Sr3ScP3 (Pnma) was studied in r2SCAN+rVV10, where its distance to the next valence band equals 0.00 eV.
K2NiF4-type Ca2GeO4 (I4/mmm) was studied in r²SCAN, where its distance to the next valence band equals 0.16 eV.
Ba2AgCuTe2F2 (P-4m2) was studied in r²SCAN, where its distance to the next valence band equals 0.00 eV.
Within r²SCAN, KBaScF6 (P-31c) is found to have a distance to the next valence band of 0.00 eV.
Within r²SCAN, Li2IrCuH6 (P-3m1) is found to have a distance to the next valence band of 0.00 eV.
Within r2SCAN+rVV10, PdS2O5 (Cmcm) is found to have a distance to the next valence band of 0.74 eV.
Within r2SCAN+rVV10, Rb2MgZr2Se6 (C2/m) is found to have a distance to the next valence band of 0.00 eV.
Within r2SCAN+rVV10, CsK2InBr4 (P2/m) is found to have a distance to the next valence band of 1.03 eV.
Within r²SCAN, PbY2O5 (Pbam) is found to have a distance to the next valence band of 0.00 eV.
Within r2SCAN+rVV10, Ca(OH)Cl (P3m1) is found to have a distance to the next valence band of 0.00 eV.
KLiWO4·H2O (Pbca) was studied in r²SCAN, where its distance to the next valence band equals 0.00 eV.
Within r2SCAN+rVV10, TlBaPS4 (P21/m) is found to have a distance to the next valence band of 0.08 eV.
KP2HS6 (C2/c) was studied in r2SCAN+rVV10, where its distance to the next valence band equals 0.06 eV.
Within r²SCAN, Y2BeAlBO7 (P21) is found to have a distance to the next valence band of 0.00 eV.
Within r2SCAN+rVV10, SrGe3Cl8 (Cm) is found to have a distance to the next valence band of 0.09 eV.
Within r2SCAN+rVV10, Ag2ScGaSe4 (I-4) is found to have a distance to the next valence band of 0.14 eV.
CsNa2PS4 (I-42m) was studied in r2SCAN+rVV10, where its distance to the next valence band equals 0.00 eV.
Within r²SCAN, Li3P7 (P212121) is found to have a distance to the next valence band of 0.05 eV.
HfO2 (Pca21) was studied in r²SCAN, where its distance to the next valence band equals 0.03 eV.
Sr3BiN (Pm-3m) was studied in r2SCAN+rVV10, where its distance to the next valence band equals 0.00 eV.
CsCdScF6 (Imma) was studied in r²SCAN, where its distance to the next valence band equals 0.38 eV.
Ca2LaNbO6 (R3) was studied in r²SCAN, where its distance to the next valence band equals 0.02 eV.
C14H14N4S2 (P21/c) was studied in r2SCAN+rVV10, where its distance to the next valence band equals 0.00 eV.
Within r2SCAN+rVV10, Fr4AgBr3 (Cmmm) is found to have a distance to the next valence band of 2.23 eV.